DFT results

MoBr₂ on the Mo/Si-terminated (110) surface of tetragonal MoSi₂ by rev-vdW-DF2 => minimum adsorbate–surface Mo–Si distance 2.34 Å, nearest-neighbor distance from adsorbate Mo to surface Mo 2.65 Å, minimum adsorbate–surface Br–Mo distance 2.69 Å, longest intra-adsorbate Mo-Br bond length 2.55 Å
MoO on Mo₃Si(110) with Si termination and an O precoverage of 11.8 per nm², 1.35 nm² cell by rev-vdW-DF2 (remark: the surface itself rearranges; the layer rearranges into a higher form than its reference, and a lower one may exist; the layer has a lower arrangement that the search missed) => minimum adsorbate–surface Mo–Si distance 2.37 Å, nearest-neighbor distance from adsorbate Mo to surface Mo 2.86 Å, minimum adsorbate–surface O–Si distance 1.68 Å, r(Mo–O) within the adsorbate 1.91 Å
Mo(cyclo[CCHCHCHCH]) adsorbed on Si-terminated Mo5Si3(110) by rev-vdW-DF2 => minimum adsorbate–surface Mo–Si distance 2.42 Å, nearest-neighbor distance from adsorbate Mo to surface Mo 2.59 Å, minimum adsorbate–surface C–Mo distance 2.24 Å, longest intra-adsorbate Mo-C bond length 2.37 Å, longest C-C bond length in the adsorbate 1.47 Å